Formula & Symmetry & Case & observed & Method & Remark & Result \\
\hline
BiSbTe$_3$ & - & freestanding sheet & - & WC & - & ionisation energy 5.22 eV \\
Tl$_3$AsSe$_3$ & R3m & - & refractive index = 3.15 (single crystal, at 3390 nm, light polarised perpendicular to [100]) & r2SCAN & doubtful & orientationally averaged electronic relative permittivity ε$_r$,∞ 9.584; n$_∞$ (orientational average) 3.096 \\